Computed values

Compound	Space group	System	Functional	Remark	Result	expt.
CsAuAlF6	C2	-	r²SCAN	doubtful: two programs disagree under PBEsol	cell parameter along the b axis 9.455 Å; average of the 4 shortest interatomic distances from the Au site 2.150 Å	-
Sr6S5Se	C2/m	-	GGA-PBEsol	doubtful	cell parameter along the b axis 12.75 Å	-
RbVOBr3Cl	P1	-	r2SCAN+rVV10	-	cell parameter along the b axis 6.439 Å; density ρ 3.826 g/cm^3; mean NN distance 2.287 Å	-
GaS2	P1	-	r²SCAN	doubtful	cell parameter along the b axis 6.079 Å	-
K2CoF2Br2	C2/m	-	HSE	doubtful: two programs disagree under PBEsol	cell parameter along the b axis 4.027 Å	-
WBiO4	Pnc2	-	r²SCAN	-	cell parameter along the b axis 5.085 Å; cell length c 5.564 Å; density ρ 8.649 g/cm^3	-
nitrogen (N)	C2221	-	HSE06+D3	-	cell parameter along the b axis 6.251 Å; density ρ 1.098 g/cm^3; mean NN distance 1.102 Å	N2 (cubic, Pa-3): density 1.03 g/cm³
WCrO4	Immm	-	GGA-PBEsol	-	cell parameter along the b axis 6.513 Å; cell length c 6.720 Å; density ρ 8.062 g/cm^3; mean NN distance 1.931 Å	-
HgInNO	Pmc21	-	r²SCAN	doubtful	cell parameter along the b axis 6.093 Å	-
RbAuSeSO8	P1	-	r²SCAN	doubtful: two programs disagree under PBEsol	cell parameter along the b axis 5.149 Å	-
Hg2ZnSe3	Imm2	-	r²SCAN	doubtful: two programs disagree under PBEsol	cell parameter along the b axis 12.72 Å; cell length c 6.046 Å	-
Au2Ge2BiSb	Pm	-0.5% uniaxial strain along [001]	r²SCAN	doubtful: the k-mesh, or the interpolation on it, may be too coarse	cell parameter along the b axis 4.039 Å; cell length c 6.713 Å	-